Computed values

| compound | space group | case | functional | remark | result |
|---|---|---|---|---|---|
| intermetallic Sc₃NiAl₅ | P31m, No. 157 | neutral Sc antisite on the Al site (Sc_Al) (6-fold site), pure-element reservoirs, 27-atom supercell | PBEsol | - | defect formation energy 1.28 eV |
| intermetallic MnCu₄In | P6₃mc, No. 186 | (101̄0)-oriented surface, 4.2 Å thick film | HSE12 | doubtful: the result may have an error that comes from the set-up or the analysis | largest atomic spin magnetic moment 4.527 μ_B |